formula & case & theory & remark & change in apparent activation energy relative to the clean surface, both measured from the gas phase [eV] \\
\hline
reaction HCHO* → HCO* + H* on Ru(0001) precovered with 1.3 hfac per nm² & 1.59 nm² cell, hfac: hexafluoroacetylacetonate & r2SCAN+rVV10//rev-vdW-DF2 & the same calculation in rev-vdW-DF2 missed its lab check on clean surfaces' barriers; the clean surface's cell may differ in width & -0.05 \\
bond-breaking step CH$_{3}$CH(CH$_{3}$)OH* → CH$_{3}$CH(CH$_{3}$)O* + hydrogen adatom on iridium (111) with a preadsorbed CH$_{2}$CHCH$_{2}$ density of 2.9 nm⁻² & A = 1.03 nm² & r2SCAN+rVV10//rev-vdW-DF2 & the same calculation in rev-vdW-DF2 missed its lab check on clean surfaces' barriers & 0.17 \\